- amorphous GeS<sub>2</sub> network, reaction Ge-S + H2 → Ge-H + H-S of one molecule with one Ge-S bond, at one 2.22 Å bond picked as typical, with the attacked Ge bonded to 4 S, and the leaving S to 2 Ge at an angle of 106° to the bond, with the molecule beside it, before it reacts: r2SCAN+rVV10 (remark: a learned potential made the glass) d(Ge–S) between the attacked and leaving atoms 2.22 Å, distance between the attacked Ge and the attacking H of the molecule 3.78 Å, distance between the attacking H of the molecule and the transferred H 0.75 Å, S(leaving)–H(transferred) distance 3.50 Å